Simulation summary

the reaction Ru(cyclo[C(CH(CH2)(CH3))CHCHC(CH3)CHCH])(chd)* → Ru(chd)* + cyclo[C(CH(CH2)(CH3))CHCHC(CH3)CHCH]* on Ru(10-15), chd: 1,3-cyclohexadiene by RPBE//rev-vdW-DF2 (remark: this method puts whole depositions too far uphill) -> reaction energy at infinite separation of the adsorbed species -1.58 eV
Ni-adatom defect on free-standing monolayer PdSe2 in the pentagonal phase by r2SCAN+rVV10 (remark: the carrier is lower when delocalised; such values missed their lab check) -> E(+/0) - E_VBM -0.45 eV, E_CBM - E(+/0) 2.06 eV, CTL (+1/0) w.r.t. vacuum -6.06 eV
Sn3Ca in Pm-3m, cell and coordinates from the r²SCAN meta-GGA by LAK + Boltzmann transport with a constant mean free path (remark: not checked against measurements; the lattice has imaginary phonons at 295 K in one or more functionals) -> transverse orbital magnetoresistance Δρ/ρ at Bλ = 100 T nm (averaged over three axes) 6.7 %, transverse orbital magnetoresistance Δρ/ρ at Bλ = 1000 T nm (averaged over three axes) 120 %, longitudinal orbital MR ratio [ρ(B) − ρ(0)]/ρ(0) at Bℓ = 100 T nm, three-axis mean 2.4 %, longitudinal orbital MR ratio [ρ(B) − ρ(0)]/ρ(0) at Bℓ = 1000 T nm, three-axis mean 27 %
gaseous AsH2⁺, singlet, cation of: arsenic dihydride by ωB97X-D3(BJ) -> q_Hirshfeld(As) 0.85 e, Hirshfeld charge per H atom 0.07 e